As dangling bond with one As, one Ga and one In back-bond near the Al2O3/As-terminated In0.5Ga0.5As(001) interface, 1.3 Å into the In0.5Ga0.5As from interface 1, the upper As-terminated (001) face of In0.5Ga0.5As against Al2O3, total charge 0, reaction: As• + H2 → As-H + H
functional: RPBE + transition-state theory with a kT/h prefactor
remark: one path at one site in one model; the released atom ends up bonded, not free; the reactants have a lower arrangement; not checked against measurements
log10(kf/s⁻¹) with zero-point energy correction at 125 °C: 4.0
log10(kf/s⁻¹) with zero-point energy correction at 400 °C: 7.9

O vacancy in the near-interface region of SiO2 on polar-face 4H-SiC, 5.2 Å into the amorphous SiO2 from interface 1, the Si face, (0001), of 4H-SiC against SiO2, total charge 0, reaction: Si-Si + H2 → Si-H + H-Si
functional: HSE06 + transition-state theory with a kT/h prefactor
remark: one path at one site in one model; not checked against measurements
log10(kf/s⁻¹) with zero-point energy correction at 125 °C: -13.2
log10(kf/s⁻¹) with zero-point energy correction at 400 °C: -2.3
log10(k_rev/s⁻¹) with zero-point energy correction at 125 °C: -28.2
log10(k_rev/s⁻¹) with zero-point energy correction at 400 °C: -11.2

silicon dangling bond back-bonded to one silicon and two germanium atoms near the interface of HfO2/SiO2 on Si0.75Ge0.25(001) biaxially strained to match silicon, 0.6 Å into the Si0.75Ge0.25 from interface 4, the lower (001) face of Si0.75Ge0.25 against SiO2, total charge 0, reaction: Si• + HCl → Si-Cl + H
functional: LC-ωPBE + transition-state theory with a kT/h prefactor
remark: one path at one site in one model; a route with other bond changes is lower; the released atom ends up bonded, not free; not checked against measurements
log10(kf/s⁻¹) with zero-point energy correction at 125 °C: 2.0
log10(kf/s⁻¹) with zero-point energy correction at 400 °C: 6.7
log10(k_rev/s⁻¹) with zero-point energy correction at 125 °C: -1.5
log10(k_rev/s⁻¹) with zero-point energy correction at 400 °C: 4.6

near-interface Si dangling bond with three O neighbours in SiO2/Si(001) (model 2), 2.6 Å into the amorphous SiO2 from interface 1, total charge 0, reaction: Si• + NH3 → Si-NH2 + H
functional: r2SCAN+rVV10 + transition-state theory with a kT/h prefactor
remark: one path at one site in one model; the released atom ends up bonded, not free; an end point may not be fully relaxed; a higher saddle may be missing; more than one step, with one saddle converged; not checked against measurements
log10(kf/s⁻¹) with zero-point energy correction at 125 °C: 5.9
log10(kf/s⁻¹) with zero-point energy correction at 400 °C: 9.0

an O vacancy near the interface of amorphous SiO2 on amorphous InGaZnO4 (model 2), 6.4 Å into the amorphous InGaZnO4 from interface 2, total charge +1, reaction: H in the O vacancy → the vacancy + H on a nearby anion
functional: r2SCAN + transition-state theory with a kT/h prefactor
remark: one path at one site in one model; not checked against measurements
log10(kf/s⁻¹) with zero-point energy correction at 125 °C: -9.8
log10(kf/s⁻¹) with zero-point energy correction at 400 °C: -0.3
log10(k_rev/s⁻¹) with zero-point energy correction at 125 °C: -1.5
log10(k_rev/s⁻¹) with zero-point energy correction at 400 °C: 4.6

a Ge dangling bond (backed by two Si and one Ge) near the interface of SiO2 on relaxed Si0.75Ge0.25(001), 1.4 Å into the Si0.75Ge0.25 from interface 1, total charge 0, reaction: Ge• + H2 → Ge-H + H
functional: HISS + transition-state theory with a kT/h prefactor
remark: one path at one site in one model; the released atom ends up bonded, not free; an end point may not be fully relaxed; the reactants have a lower arrangement; the same calculation in HSE06 missed its lab check
log10(kf/s⁻¹) with zero-point energy correction at 125 °C: -1.8
log10(kf/s⁻¹) with zero-point energy correction at 400 °C: 4.4

an O vacancy near the interface of amorphous Al2O3 on amorphous InGa3Zn2O8, 1.3 Å into the amorphous Al2O3 from interface 2, total charge +2, reaction: H in the O vacancy + H on a nearby anion → the vacancy + H2
functional: r2SCAN + transition-state theory with a kT/h prefactor
remark: one path at one site in one model; the reactants have a lower arrangement; not checked against measurements
log10(kf/s⁻¹) with zero-point energy correction at 125 °C: 4.7
log10(kf/s⁻¹) with zero-point energy correction at 400 °C: 8.3

an O vacancy near the interface of monoclinic HfO2(001) on amorphous SiO2, 6.0 Å into the amorphous SiO2 from interface 1, total charge 0, reaction: Si-Si + H2O → Si-OH + H-Si
functional: RPBE + transition-state theory with a kT/h prefactor
remark: one path at one site in one model; may include a change elsewhere in the stack; not checked against measurements
log10(kf/s⁻¹) with zero-point energy correction at 125 °C: -7.6
log10(kf/s⁻¹) with zero-point energy correction at 400 °C: 1.0
log10(k_rev/s⁻¹) with zero-point energy correction at 125 °C: -14.9
log10(k_rev/s⁻¹) with zero-point energy correction at 400 °C: -3.3

Si dangling bond back-bonded to three Si atoms near the HfO2/Si(001) interface, 0.7 Å into the Si from interface 2, the lower (001) face of Si against HfO2, total charge 0, reaction: Si• + H2 → Si-H + H
functional: r2SCAN+rVV10 + transition-state theory with a kT/h prefactor
remark: one path at one site in one model; the released atom ends up bonded, not free; the same calculation in HSE06 missed its lab check
log10(kf/s⁻¹) with zero-point energy correction at 125 °C: 2.6
log10(kf/s⁻¹) with zero-point energy correction at 400 °C: 7.0
log10(k_rev/s⁻¹) with zero-point energy correction at 125 °C: 2.5
log10(k_rev/s⁻¹) with zero-point energy correction at 400 °C: 7.0

a regular O atom near the interface of amorphous Al2O3 on amorphous InGaZnO4, 1.5 Å into the amorphous InGaZnO4 from interface 1, total charge +1, reaction: O-H → H on another O, sought towards the channel's middle
functional: HISS + transition-state theory with a kT/h prefactor
remark: one path at one site in one model; not checked against measurements
log10(kf/s⁻¹) with zero-point energy correction at 125 °C: 6.7
log10(kf/s⁻¹) with zero-point energy correction at 400 °C: 9.5

near-interfacial V_O in an amorphous HfO2/InGaZn4O7 bilayer, both layers amorphous, 1.8 Å into the amorphous InGaZn4O7 from interface 1, total charge +1, reaction: H in the O vacancy → the vacancy + H on a nearby anion
functional: HISS + transition-state theory with a kT/h prefactor
remark: one path at one site in one model; more than one step, with one saddle converged; not checked against measurements
log10(kf/s⁻¹) with zero-point energy correction at 125 °C: -5.6
log10(kf/s⁻¹) with zero-point energy correction at 400 °C: 2.2

a regular Si-O bond near the interface of SiO2 on Si0.5Ge0.5(001) strained to Si, 0.6 Å into the Si0.5Ge0.5 from interface 1, total charge 0, reaction: Si-O + H2 → Si-H + H-O
functional: HISS + transition-state theory with a kT/h prefactor
remark: one path at one site in one model; the reactants have a lower arrangement; not checked against measurements
log10(kf/s⁻¹) with zero-point energy correction at 125 °C: -17.6
log10(kf/s⁻¹) with zero-point energy correction at 400 °C: -4.9

Si(110) with a SiO2 interlayer beneath HfO2, Si dangling bond (backed by three Si, a centre of the Pb family) near the interface, 0.9 Å into the Si from interface 1, the upper (110) face of Si against SiO2, total charge 0, reaction: Si• + H2 → Si-H + H
functional: r2SCAN+rVV10 + transition-state theory with a kT/h prefactor
remark: one path at one site in one model; the released atom ends up bonded, not free; the same calculation in HSE06 missed its lab check
log10(kf/s⁻¹) with zero-point energy correction at 125 °C: -2.0
log10(kf/s⁻¹) with zero-point energy correction at 400 °C: 4.3
log10(k_rev/s⁻¹) with zero-point energy correction at 125 °C: 3.7
log10(k_rev/s⁻¹) with zero-point energy correction at 400 °C: 7.7

Si2N2O/Si(001) interface, Si dangling bond (backed by three Si, a centre of the Pb family) near the interface, 0.8 Å into the Si from interface 1, total charge 0, reaction: Si-H → bare Si + H in a nearby bond
functional: HSE06 + transition-state theory with a kT/h prefactor
remark: one path at one site in one model; this method missed its lab check
log10(kf/s⁻¹) with zero-point energy correction at 125 °C: -20.3
log10(kf/s⁻¹) with zero-point energy correction at 400 °C: -6.5
log10(k_rev/s⁻¹) with zero-point energy correction at 125 °C: 2.6
log10(k_rev/s⁻¹) with zero-point energy correction at 400 °C: 7.0

N dangling bond (backed by two Si and one Ga) near the interface of Si3N4 on the polar faces of GaN, 1.5 Å into the amorphous Si3N4 from interface 1, the Ga face, (0001), of GaN against Si3N4, total charge 0, reaction: N-H + H′2 → N-H′ + HH′
functional: HISS + transition-state theory with a kT/h prefactor
remark: one path at one site in one model; not checked against measurements
log10(kf/s⁻¹) with zero-point energy correction at 125 °C: -5.8
log10(kf/s⁻¹) with zero-point energy correction at 400 °C: 2.1
log10(k_rev/s⁻¹) with zero-point energy correction at 125 °C: -5.8
log10(k_rev/s⁻¹) with zero-point energy correction at 400 °C: 2.1

Si2N• center near the Si4O5N2/Si(001) interface, 4.6 Å into the amorphous Si4O5N2 from interface 2, total charge 0, reaction: N-H → bare N + H on a nearby anion
functional: HISS + transition-state theory with a kT/h prefactor
remark: one path at one site in one model; not checked against measurements
log10(kf/s⁻¹) with zero-point energy correction at 125 °C: -22.3
log10(kf/s⁻¹) with zero-point energy correction at 400 °C: -7.7
log10(k_rev/s⁻¹) with zero-point energy correction at 125 °C: 7.0
log10(k_rev/s⁻¹) with zero-point energy correction at 400 °C: 9.7

a Ge dangling bond (backed by three O) near the interface of GeO2 on Ge(001), 3.7 Å into the amorphous GeO2 from interface 2, total charge 0, reaction: Ge-H + HF → Ge-F + H2
functional: r2SCAN+rVV10 + transition-state theory with a kT/h prefactor
remark: one path at one site in one model; not checked against measurements
log10(kf/s⁻¹) with zero-point energy correction at 125 °C: -8.6
log10(kf/s⁻¹) with zero-point energy correction at 400 °C: 0.4
log10(k_rev/s⁻¹) with zero-point energy correction at 125 °C: -9.4
log10(k_rev/s⁻¹) with zero-point energy correction at 400 °C: 0.0